Task: estimate the LAK on r2SCAN geometries result for an O atom (bonded to 3 In and 1 Zn; 3.08 Å from the defect) at an O vacancy with one H 4.0 Å away (charge +1; as H on metal; the missing O was bonded to 1 In and 2 Zn; the metals nearest to the vacant site are Zn at 1.8 Å, In at 2.2 Å, Zn at 2.3 Å, In at 2.8 Å and Ga at 3.1 Å) in amorphous InGaZnO4 (cooled at 270 K/ps) (remark: such values missed their lab check; a learned potential made the glass; includes a lasting rearrangement of the glass; the sign means little, as η is near 1).
Answer: quadrupole coupling C_Q of ¹⁷O -1.85 MHz